Calculated properties

α-cristobalite SiO2(101) with 4.9 single silanols per nm², band of the O-H stretch of weakly hydrogen-bonded OH bonded to Si (the higher in wavenumber of 2 such; 4 modes per cell), 1.6 nm² cell by HSE06-D3(BJ) (remark: not checked against measurements) -> IR intensity per cell with the field normal to the surface 22 km/mol